- V4ReCu3As4 (space group I4mm, #107): PBEsol (remark: doubtful: the cell and its end members may not have kept one structure) enthalpy of mixing ΔH_mix from the P4/nmm end members VCuAs and VReAs -24.01 meV/atom